Relaxed structures from a DFT study of the reaction O-In(acac)2* + H2O → O-In(OH)(acac)* + Hacac (co-reactant's ligand exchange; following O-H* + In(acac)3 → O-In(acac)2* + Hacac; the grafted In is bonded to one O and one OH of the surface) on α-cristobalite SiO2(101) with 4.9 single silanols per nm²

They can include metastable forms, forms that only their symmetry keeps from distorting, and reference structures, such as a clean host or a free molecule. Many lattices were held, and may come from another functional. Learned potentials proposed many of the starting structures, and made any amorphous part.

A slab (10 C, 31 H, 1 In, 69 O and 32 Si atoms), relaxed in r2SCAN+rVV10 with the first 40 atoms held:
143
Lattice="12.8567 0 0 -2.0524 12.6918 0 0 0 27.5" pbc="T T F"
H 7.08 2.814 6
H 3.353 5.987 6
H -0.375 9.16 6
H 8.755 12.333 6
H 1.73 0.184 6.474
H 10.859 3.357 6.474
H 7.132 6.53 6.474
H 3.405 9.703 6.474
O 5.86 1.102 7.332
O 2.133 4.275 7.332
O 11.262 7.448 7.332
O 7.535 10.621 7.332
Si 6.589 2.542 7.355
Si 2.862 5.715 7.355
Si -0.866 8.888 7.355
Si 8.264 12.061 7.355
Si 2.254 0.295 7.843
O 9.267 0.518 7.773
Si 11.383 3.467 7.843
O 5.539 3.691 7.773
Si 7.656 6.64 7.843
O 1.812 6.864 7.773
Si 3.929 9.813 7.843
O 10.941 10.037 7.773
O 0 2.816 7.898
O 9.129 5.989 7.898
O 5.402 9.162 7.898
O 1.675 12.335 7.898
Si 5.232 0.017 8.345
O 2.383 1.84 8.29
Si 1.505 3.19 8.345
O 11.512 5.013 8.29
Si 10.634 6.363 8.345
O 7.785 8.186 8.29
Si 6.907 9.536 8.345
O 4.058 11.358 8.29
O 7.806 2.577 8.414
O 4.078 5.75 8.414
O 0.351 8.923 8.414
O 9.481 12.096 8.414
Si 5.38 4.894 8.838
Si 1.655 8.069 8.846
Si 9.1 1.717 8.859
O 10.408 2.67 8.865
O 6.682 5.849 8.866
O 2.954 9.026 8.866
Si 10.777 11.237 8.851
O -0.774 12.19 8.868
O 5.266 0.676 9.817
O 10.676 6.991 9.831
O 6.946 10.176 9.817
O 1.507 3.785 9.854
O 5.171 4.305 10.323
O 1.489 7.494 10.347
O 10.571 10.64 10.341
O 8.867 1.166 10.357
O 1.752 11.739 11.23
Si 4.633 0.447 11.276
Si 0.884 3.576 11.332
O 9.26 5.336 11.299
Si 10.044 6.755 11.293
O 5.496 8.566 11.296
Si 6.293 9.977 11.275
O 0.046 2.193 11.365
O 3.629 1.663 11.631
O 9.019 7.958 11.624
O 5.295 11.203 11.556
O -0.085 4.823 11.68
Si 5.724 4.544 11.82
Si 9.376 1.322 11.89
Si 2.007 7.729 11.86
Si 11.078 10.84 11.863
O 10.846 0.666 12.016
O 7.173 3.868 12.013
O -0.29 10.229 12.045
O 3.466 7.089 12.115
O 5.886 6.112 12.162
O 2.141 9.308 12.21
O -1.661 12.405 12.243
O 9.536 2.882 12.312
Si 1.244 10.64 12.294
O 5.78 0.434 12.403
Si 12.362 1.063 12.396
O 2.064 3.574 12.442
Si 8.702 4.26 12.378
O 11.211 6.777 12.411
Si 5.023 7.461 12.38
O 7.488 9.983 12.364
Si 3.434 2.795 12.775
O 4.673 3.832 12.82
Si -0.292 5.976 12.804
O 0.949 7.013 12.845
Si 8.774 9.09 12.762
Si 5.034 12.223 12.804
O 8.348 0.566 12.878
O 10.082 10.044 12.861
O 1.457 11.268 13.805
O 12.492 1.626 13.911
O 8.872 4.848 13.886
O 5.339 7.955 13.891
H 8.742 5.793 14.033
O 4.765 11.419 14.141
O 8.481 8.361 14.189
H 0.703 11.812 14.197
O 3.291 2.127 14.254
O -0.385 5.371 14.305
H 6.488 2.697 14.374
H 11.886 4.619 14.441
H 7.534 8.32 14.397
H 4.658 8.453 14.391
H 0.145 1.066 14.517
H 3.108 6.594 14.612
H 4.081 1.682 14.665
H 2.245 0.955 14.815
O 1.78 0.112 15.056
O 3.239 9.08 15.327
In 3.153 11.235 15.381
C 6.33 2.751 15.457
O 5.113 0.728 15.582
H 5.411 3.325 15.61
C 2.62 6.81 15.564
H 1.73 6.191 15.66
C 2.308 8.268 15.687
H 7.173 3.275 15.903
H 0.086 12.54 15.92
C 6.175 1.36 15.98
C 1.066 8.646 16.212
H -1.347 10.601 16.32
H 3.333 6.55 16.355
H 0.36 7.841 16.372
O 1.341 11.004 16.533
C 0.644 9.925 16.585
C 7.154 0.843 16.823
H 7.967 1.513 17.072
C -0.755 10.101 17.095
O 4.324 11.309 17.17
H -1.236 9.153 17.329
C 5.152 12.248 17.389
H 6.943 11.209 17.826
H -0.751 10.749 17.975
C 6.272 11.913 18.329
H 8.894 0.097 18.639
H 5.867 11.399 19.203

A slab (10 C, 31 H, 1 In, 69 O and 32 Si atoms), relaxed in r2SCAN+rVV10 with the first 40 atoms held:
143
Lattice="12.8567 0 0 -2.0524 12.6918 0 0 0 27.5" pbc="T T F"
H 7.08 2.814 6
H 3.353 5.987 6
H -0.375 9.16 6
H 8.755 12.333 6
H 1.73 0.184 6.474
H 10.859 3.357 6.474
H 7.132 6.53 6.474
H 3.405 9.703 6.474
O 5.86 1.102 7.332
O 2.133 4.275 7.332
O 11.262 7.448 7.332
O 7.535 10.621 7.332
Si 6.589 2.542 7.355
Si 2.862 5.715 7.355
Si -0.866 8.888 7.355
Si 8.264 12.061 7.355
Si 2.254 0.295 7.843
O 9.267 0.518 7.773
Si 11.383 3.467 7.843
O 5.539 3.691 7.773
Si 7.656 6.64 7.843
O 1.812 6.864 7.773
Si 3.929 9.813 7.843
O 10.941 10.037 7.773
O 0 2.816 7.898
O 9.129 5.989 7.898
O 5.402 9.162 7.898
O 1.675 12.335 7.898
Si 5.232 0.017 8.345
O 2.383 1.84 8.29
Si 1.505 3.19 8.345
O 11.512 5.013 8.29
Si 10.634 6.363 8.345
O 7.785 8.186 8.29
Si 6.907 9.536 8.345
O 4.058 11.358 8.29
O 7.806 2.577 8.414
O 4.078 5.75 8.414
O 0.351 8.923 8.414
O 9.481 12.096 8.414
Si 5.378 4.893 8.849
Si 1.65 8.07 8.843
Si 10.778 11.24 8.845
Si 9.102 1.717 8.861
O 10.408 2.672 8.864
O 6.681 5.846 8.867
O 2.956 9.019 8.869
O -0.771 12.19 8.867
O 5.314 0.678 9.811
O 1.524 3.797 9.846
O 10.658 6.983 9.835
O 6.933 10.132 9.84
O 5.158 4.32 10.342
O 1.422 7.517 10.342
O 10.563 10.661 10.335
O 8.901 1.155 10.363
O 1.821 11.65 11.129
Si 4.657 0.384 11.244
O 0.054 2.142 11.27
Si 0.879 3.535 11.304
O 9.221 5.316 11.281
Si 10.024 6.726 11.295
Si 6.326 9.912 11.319
O 5.562 8.482 11.38
O 3.6 1.555 11.582
O 5.298 11.116 11.615
O -0.092 4.768 11.68
O 9.025 7.934 11.666
Si 11.095 10.858 11.846
Si 9.38 1.314 11.907
Si 5.672 4.485 11.865
Si 1.965 7.69 11.851
O 7.142 3.844 12.038
O 3.426 7.035 11.997
O -0.27 10.239 11.987
O 10.854 0.673 12.094
Si 1.266 10.618 12.235
O 9.51 2.876 12.326
O 5.799 6.033 12.309
O 2.115 9.255 12.28
O -1.629 12.418 12.254
O 5.771 0.359 12.405
Si 12.386 1.077 12.381
O 2.035 3.463 12.437
Si 8.672 4.253 12.38
O 11.199 6.719 12.403
Si 4.949 7.403 12.418
O 7.529 9.966 12.398
Si 3.392 2.649 12.764
O 4.639 3.682 12.819
Si -0.314 5.917 12.803
O 0.939 6.94 12.842
Si 8.826 9.076 12.803
O 10.118 10.063 12.843
Si 5.042 12.18 12.823
O 8.342 0.536 12.868
O 1.491 11.359 13.709
H 0.997 12.186 13.849
O 12.51 1.697 13.876
O 8.871 4.863 13.877
O 5.027 7.925 13.948
H 8.653 5.791 14.036
H 0.531 1.94 14.193
O 3.155 1.886 14.174
O 8.613 8.358 14.229
O 4.797 11.418 14.2
O -0.433 5.31 14.301
H 6.517 2.703 14.391
H 4.251 8.366 14.372
H 11.641 4.778 14.483
H 3.925 1.564 14.708
H 2.866 6.596 14.73
H 7.986 8.852 14.822
H 6.279 10.38 15.084
H 6.089 8.89 15.185
O 3.069 9.11 15.323
In 3.132 11.258 15.424
C 6.328 2.755 15.469
O 6.65 9.602 15.54
O 5.116 0.733 15.581
H 5.395 3.312 15.596
C 2.351 6.883 15.649
H 1.439 6.297 15.746
C 2.081 8.353 15.683
H 7.149 3.291 15.94
H -1.45 10.838 15.892
C 6.176 1.362 15.985
C 0.839 8.808 16.117
H 0.083 8.048 16.269
C 0.469 10.132 16.416
O 1.243 11.145 16.406
H 3.027 6.649 16.48
C 7.154 0.835 16.825
C -0.956 10.418 16.777
H 7.977 1.495 17.068
H -1.504 9.524 17.072
O 4.272 11.325 17.211
C 5.131 12.246 17.408
H -0.997 11.175 17.562
H 6.818 11.074 17.871
C 6.248 11.885 18.337
H 8.958 0.033 18.556
H 5.829 11.486 19.264

A slab (10 C, 31 H, 1 In, 69 O and 32 Si atoms), relaxed in r2SCAN+rVV10 with the first 40 atoms held:
143
Lattice="12.8567 0 0 -2.0524 12.6918 0 0 0 27.5" pbc="T T F"
H 7.08 2.814 6
H 3.353 5.987 6
H -0.375 9.16 6
H 8.755 12.333 6
H 1.73 0.184 6.474
H 10.859 3.357 6.474
H 7.132 6.53 6.474
H 3.405 9.703 6.474
O 5.86 1.102 7.332
O 2.133 4.275 7.332
O 11.262 7.448 7.332
O 7.535 10.621 7.332
Si 6.589 2.542 7.355
Si 2.862 5.715 7.355
Si -0.866 8.888 7.355
Si 8.264 12.061 7.355
Si 2.254 0.295 7.843
O 9.267 0.518 7.773
Si 11.383 3.467 7.843
O 5.539 3.691 7.773
Si 7.656 6.64 7.843
O 1.812 6.864 7.773
Si 3.929 9.813 7.843
O 10.941 10.037 7.773
O 0 2.816 7.898
O 9.129 5.989 7.898
O 5.402 9.162 7.898
O 1.675 12.335 7.898
Si 5.232 0.017 8.345
O 2.383 1.84 8.29
Si 1.505 3.19 8.345
O 11.512 5.013 8.29
Si 10.634 6.363 8.345
O 7.785 8.186 8.29
Si 6.907 9.536 8.345
O 4.058 11.358 8.29
O 7.806 2.577 8.414
O 4.078 5.75 8.414
O 0.351 8.923 8.414
O 9.481 12.096 8.414
Si 5.381 4.893 8.841
Si 1.654 8.065 8.847
Si 9.102 1.718 8.861
O 10.41 2.671 8.866
O 6.681 5.85 8.864
O 2.951 9.025 8.866
Si 10.778 11.237 8.851
O -0.776 12.193 8.869
O 5.213 0.687 9.821
O 1.51 3.806 9.834
O 10.67 7.008 9.822
O 6.951 10.182 9.814
O 5.198 4.286 10.321
O 1.487 7.466 10.34
O 10.578 10.651 10.347
O 8.897 1.173 10.369
Si 4.621 0.467 11.308
Si 0.904 3.618 11.311
O 9.272 5.337 11.281
Si 10.028 6.771 11.277
O 5.482 8.59 11.287
Si 6.287 9.996 11.27
O 1.753 11.746 11.267
O 0.099 2.209 11.398
O 5.303 11.23 11.544
O -0.114 4.834 11.628
O 8.992 7.961 11.61
O 3.608 1.658 11.742
Si 5.738 4.556 11.82
Si 9.387 1.329 11.908
Si 2.013 7.691 11.854
Si 11.085 10.828 11.872
O 10.872 0.698 12.064
O 7.191 3.891 12.054
O 5.917 6.134 12.104
O 3.481 7.071 12.107
O -0.283 10.226 12.059
O 2.133 9.271 12.185
O 9.555 2.893 12.327
Si 1.262 10.616 12.305
O -1.661 12.392 12.278
O 5.805 0.46 12.391
Si 12.4 1.068 12.397
O 2.093 3.684 12.392
Si 8.725 4.273 12.38
O 11.207 6.821 12.386
Si 5.038 7.464 12.36
O 7.485 9.997 12.359
Si 3.424 2.858 12.831
O 4.68 3.881 12.826
Si -0.324 5.973 12.764
O 0.966 6.946 12.842
Si 8.759 9.091 12.755
Si 5.035 12.231 12.811
O 8.367 0.562 12.888
O 10.082 10.028 12.859
O 1.511 11.18 13.829
O 8.976 4.896 13.872
O 5.373 7.938 13.872
O -0.221 1.531 13.958
H 8.666 5.796 14.036
O 4.758 11.405 14.129
H -0.256 2.472 14.165
O -0.553 5.278 14.224
O 8.46 8.354 14.177
H 0.801 11.764 14.219
O 3.256 2.395 14.353
H 11.369 5.16 14.442
H 7.511 8.32 14.38
H 4.667 8.37 14.407
H 3.146 6.425 14.493
H 2.996 1.505 14.638
H 1.057 0.493 14.853
H 6.125 2.727 14.878
O 1.925 0.089 15.053
O 3.289 8.924 15.283
In 3.201 11.078 15.428
C 2.757 6.628 15.492
C 2.392 8.072 15.643
H 1.911 5.971 15.685
O 5.002 0.462 15.839
C 5.96 2.612 15.955
H -0.081 12.49 15.973
H 4.967 3.02 16.148
H 3.563 6.402 16.199
C 1.143 8.398 16.176
H -1.338 10.251 16.245
C 5.987 1.152 16.284
H 0.466 7.568 16.334
H 6.724 3.172 16.495
O 1.34 10.756 16.515
C 0.677 9.665 16.55
C 7.059 0.648 17.036
C -0.737 9.793 17.04
O 4.458 11.019 17.153
H 7.807 1.366 17.347
H -1.187 8.832 17.287
C 5.204 12.014 17.444
H 7.075 11.056 17.717
H -0.771 10.455 17.908
C 6.392 11.682 18.3
H 6.923 12.568 18.647
H 6.064 11.086 19.155

A slab (10 C, 31 H, 1 In, 69 O and 32 Si atoms), relaxed in r2SCAN+rVV10 with the first 40 atoms held:
143
Lattice="12.8567 0 0 -2.0524 12.6918 0 0 0 27.5" pbc="T T F"
H 7.08 2.814 6
H 3.353 5.987 6
H -0.375 9.16 6
H 8.755 12.333 6
H 1.73 0.184 6.474
H 10.859 3.357 6.474
H 7.132 6.53 6.474
H 3.405 9.703 6.474
O 5.86 1.102 7.332
O 2.133 4.275 7.332
O 11.262 7.448 7.332
O 7.535 10.621 7.332
Si 6.589 2.542 7.355
Si 2.862 5.715 7.355
Si -0.866 8.888 7.355
Si 8.264 12.061 7.355
Si 2.254 0.294 7.843
O 9.266 0.518 7.774
Si 11.383 3.467 7.843
O 5.539 3.691 7.774
Si 7.656 6.64 7.843
O 1.812 6.864 7.774
Si 3.929 9.813 7.843
O 10.942 10.037 7.774
O 0 2.816 7.898
O 9.129 5.989 7.898
O 5.402 9.162 7.898
O 1.675 12.335 7.898
Si 5.232 0.017 8.345
O 2.383 1.84 8.29
Si 1.505 3.19 8.345
O 11.512 5.013 8.29
Si 10.634 6.363 8.345
O 7.785 8.186 8.29
Si 6.907 9.536 8.345
O 4.058 11.358 8.29
O 7.806 2.577 8.414
O 4.078 5.75 8.414
O 0.351 8.923 8.414
O 9.48 12.096 8.414
Si 5.38 4.895 8.839
Si 1.655 8.069 8.846
Si 9.101 1.717 8.859
O 10.409 2.67 8.866
O 6.682 5.849 8.867
O 2.954 9.025 8.867
Si 10.777 11.237 8.851
O -0.774 12.191 8.869
O 5.268 0.675 9.818
O 10.677 6.992 9.831
O 6.947 10.176 9.817
O 1.508 3.785 9.854
O 5.17 4.306 10.324
O 1.488 7.494 10.348
O 10.572 10.64 10.342
O 8.868 1.166 10.358
O 1.755 11.739 11.235
Si 4.636 0.447 11.278
Si 0.886 3.577 11.333
O 9.263 5.336 11.297
Si 10.046 6.755 11.293
O 5.499 8.565 11.298
Si 6.295 9.977 11.275
O 0.05 2.193 11.366
O 3.633 1.663 11.633
O 9.02 7.957 11.624
O 5.297 11.202 11.559
O -0.083 4.823 11.682
Si 5.726 4.544 11.82
Si 9.378 1.321 11.889
Si 2.008 7.728 11.86
Si 11.081 10.839 11.864
O 10.849 0.665 12.015
O 7.176 3.868 12.009
O -0.287 10.228 12.048
O 3.467 7.086 12.113
O 5.888 6.112 12.165
O 2.144 9.306 12.212
O -1.658 12.404 12.245
O 9.538 2.882 12.312
Si 1.247 10.639 12.298
O 5.783 0.434 12.405
Si 12.365 1.062 12.397
O 2.068 3.574 12.442
Si 8.705 4.26 12.375
O 11.213 6.778 12.411
Si 5.024 7.46 12.381
O 7.491 9.983 12.364
Si 3.437 2.795 12.776
O 4.678 3.831 12.822
Si -0.291 5.976 12.806
O 0.952 7.012 12.847
Si 8.776 9.09 12.761
Si 5.038 12.223 12.806
O 8.351 0.567 12.879
O 10.085 10.043 12.862
O 1.461 11.263 13.811
O 12.492 1.624 13.912
O 8.876 4.848 13.884
O 5.336 7.955 13.893
H 8.734 5.791 14.031
O 4.771 11.421 14.145
O 8.48 8.359 14.188
H 0.708 11.809 14.204
O 3.295 2.127 14.254
H 6.535 2.647 14.348
O -0.386 5.372 14.306
H 11.866 4.636 14.446
H 7.534 8.325 14.398
H 4.652 8.45 14.392
H 0.144 1.063 14.518
H 3.069 6.597 14.603
H 4.087 1.685 14.663
H 2.249 0.951 14.813
O 1.788 0.106 15.055
O 3.241 9.082 15.332
C 6.37 2.731 15.429
In 3.159 11.235 15.384
O 5.124 0.728 15.583
H 5.46 3.323 15.56
C 2.629 6.813 15.577
H 1.748 6.19 15.718
C 2.316 8.27 15.707
H 7.219 3.252 15.867
H 0.094 12.538 15.921
C 6.189 1.354 15.98
C 1.081 8.648 16.248
H 3.383 6.559 16.332
H 0.38 7.842 16.426
H -1.35 10.567 16.358
O 1.345 11.009 16.537
C 0.656 9.929 16.612
C 7.148 0.842 16.849
H 7.961 1.509 17.105
C -0.737 10.103 17.141
O 4.308 11.311 17.19
H -1.201 9.157 17.416
C 5.127 12.253 17.43
H 6.914 11.231 17.927
H -0.726 10.781 17.997
C 6.217 11.926 18.407
H 8.818 0.115 18.738
H 5.787 11.406 19.266

A slab (5 C, 23 H, 1 In, 67 O and 32 Si atoms), relaxed in r2SCAN+rVV10 with the first 40 atoms held:
128
Lattice="12.8567 0 0 -2.0524 12.6918 0 0 0 27.5" pbc="T T F"
H 7.08 2.814 6
H 3.353 5.987 6
H -0.375 9.16 6
H 8.755 12.333 6
H 1.73 0.184 6.474
H 10.859 3.357 6.474
H 7.132 6.53 6.474
H 3.405 9.703 6.474
O 5.86 1.102 7.332
O 2.133 4.275 7.332
O 11.262 7.448 7.332
O 7.535 10.621 7.332
Si 6.589 2.542 7.355
Si 2.862 5.715 7.355
Si -0.866 8.888 7.355
Si 8.264 12.061 7.355
Si 2.254 0.295 7.843
O 9.267 0.518 7.773
Si 11.383 3.467 7.843
O 5.539 3.691 7.773
Si 7.656 6.64 7.843
O 1.812 6.864 7.773
Si 3.929 9.813 7.843
O 10.941 10.037 7.773
O 0 2.816 7.898
O 9.129 5.989 7.898
O 5.402 9.162 7.898
O 1.675 12.335 7.898
Si 5.232 0.017 8.345
O 2.383 1.84 8.29
Si 1.505 3.19 8.345
O 11.512 5.013 8.29
Si 10.634 6.363 8.345
O 7.785 8.186 8.29
Si 6.907 9.536 8.345
O 4.058 11.358 8.29
O 7.806 2.577 8.414
O 4.078 5.75 8.414
O 0.351 8.923 8.414
O 9.481 12.096 8.414
Si 1.653 8.068 8.847
Si 10.775 11.238 8.848
Si 9.104 1.717 8.86
O 10.408 2.673 8.865
Si 5.376 4.893 8.857
O 6.682 5.844 8.866
O 2.954 9.025 8.866
O -0.772 12.186 8.868
O 5.27 0.649 9.83
O 1.502 3.817 9.834
O 10.664 6.986 9.832
O 6.977 10.174 9.814
O 10.537 10.658 10.338
O 8.91 1.151 10.361
O 5.151 4.357 10.365
O 1.47 7.508 10.351
O 5.489 8.514 11.212
Si 6.282 9.932 11.238
O 1.683 11.733 11.221
Si 4.604 0.42 11.276
O 0.083 2.158 11.299
Si 0.865 3.579 11.298
O 9.217 5.325 11.28
Si 10.012 6.738 11.284
O 5.263 11.146 11.507
O 3.625 1.65 11.621
O 8.989 7.948 11.608
O -0.137 4.797 11.656
Si 9.372 1.321 11.909
Si 5.658 4.538 11.895
Si 1.96 7.726 11.877
Si 11.03 10.844 11.864
O -0.349 10.2 12.029
O 10.854 0.713 12.124
O 7.126 3.9 12.06
O 3.43 7.113 12.12
O 2.08 9.308 12.243
O 9.472 2.881 12.328
O 5.789 6.099 12.322
Si 1.174 10.629 12.279
O -1.67 12.402 12.265
O 5.734 0.333 12.426
Si 12.395 1.094 12.404
O 2.047 3.593 12.398
Si 8.663 4.273 12.39
O 11.169 6.753 12.411
Si 4.981 7.494 12.369
O 7.424 9.928 12.382
O 8.328 0.508 12.841
Si 3.366 2.747 12.795
Si -0.337 5.941 12.794
O 0.911 6.971 12.835
Si 8.742 9.064 12.759
O 10.02 10.054 12.847
Si 5.028 12.161 12.759
O 4.631 3.76 12.875
O 5.28 8.169 13.827
O 1.371 11.287 13.8
O 12.566 1.708 13.895
O 8.898 4.881 13.88
H 5.098 9.12 13.924
H 8.751 5.822 14.034
H 0.906 12.121 13.971
O 4.796 11.282 14.078
H 0.605 1.92 14.189
O 2.998 2.022 14.187
O 8.483 8.316 14.182
O -0.432 5.323 14.285
H 7.547 8.274 14.423
H 11.696 4.72 14.466
H 3.624 1.489 14.753
H 3.038 6.667 14.852
In 3.157 11.277 15.289
O 2.579 9.258 15.352
O 4.346 0.381 15.691
H 1.533 6.936 15.702
C 2.619 6.964 15.819
C 3.062 8.356 16.129
H 4.627 0.737 16.539
H 2.933 6.248 16.577
C 3.94 8.588 17.196
O 4.087 10.973 17.174
H 4.285 7.714 17.732
C 4.401 9.827 17.654
H 6.316 10.247 18.453
C 5.352 9.874 18.812
H 5.496 8.9 19.276
H 4.989 10.591 19.551

A slab (5 C, 23 H, 1 In, 67 O and 32 Si atoms), relaxed in r2SCAN+rVV10 with the first 40 atoms held:
128
Lattice="12.8567 0 0 -2.0524 12.6918 0 0 0 27.5" pbc="T T F"
H 7.08 2.814 6
H 3.353 5.987 6
H -0.375 9.16 6
H 8.755 12.333 6
H 1.73 0.184 6.474
H 10.859 3.357 6.474
H 7.132 6.53 6.474
H 3.405 9.703 6.474
O 5.86 1.102 7.332
O 2.133 4.275 7.332
O 11.262 7.448 7.332
O 7.535 10.621 7.332
Si 6.589 2.542 7.355
Si 2.862 5.715 7.355
Si -0.866 8.888 7.355
Si 8.264 12.061 7.355
Si 2.254 0.295 7.843
O 9.267 0.518 7.773
Si 11.383 3.467 7.843
O 5.539 3.691 7.773
Si 7.656 6.64 7.843
O 1.812 6.864 7.773
Si 3.929 9.813 7.843
O 10.941 10.037 7.773
O 0 2.816 7.898
O 9.129 5.989 7.898
O 5.402 9.162 7.898
O 1.675 12.335 7.898
Si 5.232 0.017 8.345
O 2.383 1.84 8.29
Si 1.505 3.19 8.345
O 11.512 5.013 8.29
Si 10.634 6.363 8.345
O 7.785 8.186 8.29
Si 6.907 9.536 8.345
O 4.058 11.358 8.29
O 7.806 2.577 8.414
O 4.078 5.75 8.414
O 0.351 8.923 8.414
O 9.481 12.096 8.414
Si 1.653 8.066 8.844
Si 10.777 11.238 8.849
Si 9.108 1.72 8.856
O 10.409 2.677 8.864
Si 5.376 4.891 8.851
O 6.68 5.846 8.866
O 2.952 9.026 8.868
O -0.771 12.187 8.868
O 5.258 0.644 9.835
O 1.508 3.84 9.82
O 10.681 6.999 9.825
O 6.921 10.174 9.824
O 5.162 4.306 10.342
O 1.47 7.479 10.338
O 10.556 10.657 10.342
O 8.94 1.151 10.357
Si 4.634 0.431 11.303
O 0.167 2.145 11.3
Si 0.899 3.591 11.292
O 9.225 5.346 11.258
Si 10.031 6.751 11.277
O 5.509 8.52 11.289
Si 6.288 9.943 11.289
O 1.749 11.72 11.295
O 9.019 7.964 11.606
O 5.28 11.149 11.636
O 3.627 1.637 11.66
O -0.139 4.776 11.658
Si 9.443 1.35 11.888
Si 5.709 4.496 11.855
Si 1.993 7.673 11.853
Si 11.075 10.834 11.862
O 7.175 3.847 12.009
O -0.303 10.182 12.014
O 10.92 0.727 12.099
O 3.458 7.042 12.075
O 5.866 6.065 12.223
O 2.127 9.252 12.22
O 9.564 2.915 12.282
Si 1.225 10.575 12.293
O -1.615 12.388 12.269
O 5.788 0.4 12.428
Si 12.462 1.088 12.401
O 2.102 3.661 12.363
Si 8.697 4.271 12.356
O 11.192 6.754 12.401
Si 5.005 7.42 12.368
O 7.483 9.959 12.376
O 8.398 0.579 12.842
Si 3.387 2.78 12.796
Si -0.325 5.929 12.788
O 0.941 6.939 12.829
Si 8.78 9.077 12.76
Si 5.084 12.253 12.821
O 4.687 3.75 12.864
O 10.077 10.045 12.857
O -0.223 1.701 13.892
O 8.9 4.876 13.852
O 5.267 7.961 13.879
O 1.421 11.121 13.858
H 8.712 5.81 14.01
H 0.919 11.906 14.13
H 0.676 1.922 14.174
O 2.97 2.132 14.21
O 8.503 8.323 14.178
O 4.883 11.55 14.239
O -0.427 5.326 14.286
H 4.581 8.529 14.275
H 7.571 8.334 14.438
H 11.687 4.742 14.472
H 3.533 1.498 14.734
H 3.433 6.593 15.233
H 1.715 6.938 15.268
O 3.157 9.181 15.265
In 3.214 11.314 15.317
O 4.142 0.301 15.644
C 2.628 6.97 15.871
C 2.918 8.383 16.253
H 4.187 0.578 16.564
H 2.511 6.321 16.737
O 3.495 11.071 17.418
C 2.93 8.758 17.598
C 3.245 10.024 18.109
H 2.723 7.979 18.319
C 3.318 10.221 19.593
H 4.303 10.621 19.848
H 2.584 10.976 19.888
H 3.139 9.302 20.148

A slab (5 C, 23 H, 1 In, 67 O and 32 Si atoms), relaxed in r2SCAN+rVV10 with the first 40 atoms held:
128
Lattice="12.8567 0 0 -2.0524 12.6918 0 0 0 27.5" pbc="T T F"
H 7.08 2.814 6
H 3.353 5.987 6
H -0.375 9.16 6
H 8.755 12.333 6
H 1.73 0.184 6.474
H 10.859 3.357 6.474
H 7.132 6.53 6.474
H 3.405 9.703 6.474
O 5.86 1.102 7.332
O 2.133 4.275 7.332
O 11.262 7.448 7.332
O 7.535 10.621 7.332
Si 6.589 2.542 7.355
Si 2.862 5.715 7.355
Si -0.866 8.888 7.355
Si 8.264 12.061 7.355
Si 2.254 0.295 7.843
O 9.267 0.518 7.773
Si 11.383 3.467 7.843
O 5.539 3.691 7.773
Si 7.656 6.64 7.843
O 1.812 6.864 7.773
Si 3.929 9.813 7.843
O 10.941 10.037 7.773
O 0 2.816 7.898
O 9.129 5.989 7.898
O 5.402 9.162 7.898
O 1.675 12.335 7.898
Si 5.232 0.017 8.345
O 2.383 1.84 8.29
Si 1.505 3.19 8.345
O 11.512 5.013 8.29
Si 10.634 6.363 8.345
O 7.785 8.186 8.29
Si 6.907 9.536 8.345
O 4.058 11.358 8.29
O 7.806 2.577 8.414
O 4.078 5.75 8.414
O 0.351 8.923 8.414
O 9.481 12.096 8.414
Si 1.654 8.071 8.848
Si 10.773 11.238 8.848
Si 9.104 1.718 8.857
O 10.408 2.675 8.864
Si 5.376 4.89 8.854
O 6.681 5.844 8.867
O 2.955 9.025 8.867
O -0.771 12.183 8.869
O 5.312 0.666 9.814
O 1.513 3.804 9.842
O 10.672 6.985 9.832
O 6.923 10.167 9.825
O 5.148 4.315 10.347
O 10.518 10.661 10.336
O 8.915 1.146 10.354
O 1.476 7.537 10.365
O 1.76 11.684 11.148
Si 4.635 0.402 11.243
O 0.088 2.138 11.293
Si 0.888 3.549 11.31
O 9.216 5.325 11.267
Si 10.024 6.73 11.285
O 5.546 8.48 11.295
Si 6.295 9.921 11.288
O 3.602 1.595 11.559
O 9.013 7.942 11.622
O 5.263 11.11 11.625
O -0.097 4.775 11.686
Si 9.393 1.326 11.893
Si 5.668 4.475 11.873
Si 1.971 7.732 11.892
Si 11.045 10.835 11.851
O 7.146 3.848 12.024
O -0.322 10.202 11.953
O 10.866 0.69 12.104
O 3.44 7.121 12.134
Si 1.19 10.64 12.231
O 9.522 2.889 12.297
O 5.79 6.033 12.288
O 2.075 9.305 12.321
O -1.65 12.389 12.268
O 5.746 0.35 12.406
Si 12.402 1.075 12.398
O 2.06 3.517 12.423
Si 8.672 4.257 12.367
O 11.187 6.726 12.406
Si 5.005 7.437 12.414
O 7.492 9.96 12.372
O 8.341 0.552 12.838
Si 3.387 2.658 12.775
Si -0.319 5.928 12.808
O 0.925 6.965 12.846
Si 8.776 9.065 12.769
Si 5.043 12.201 12.817
O 4.657 3.669 12.85
O 10.079 10.027 12.861
O 1.324 11.401 13.717
H 0.913 12.287 13.775
O 12.553 1.685 13.892
O 8.883 4.86 13.862
O 5.316 8.008 13.9
H 8.683 5.789 14.027
O 3.093 1.84 14.136
H 0.587 1.885 14.208
O 8.488 8.325 14.19
O 4.808 11.495 14.225
O -0.424 5.331 14.308
H 7.551 8.326 14.433
H 4.671 8.581 14.363
H 11.689 4.747 14.492
H 3.016 6.794 14.605
H 3.844 1.5 14.743
In 3.034 11.445 15.225
H 5.758 1.196 15.332
O 3.276 9.304 15.37
O 4.924 0.775 15.57
C 2.694 7.022 15.622
C 2.365 8.473 15.767
H 1.848 6.386 15.876
H 3.54 6.789 16.279
C 1.146 8.835 16.339
H 0.453 8.03 16.544
O 1.49 11.173 16.646
C 0.769 10.121 16.749
H -1.168 10.967 16.727
C -0.568 10.331 17.386
H -1.101 9.399 17.562
H -0.443 10.878 18.323
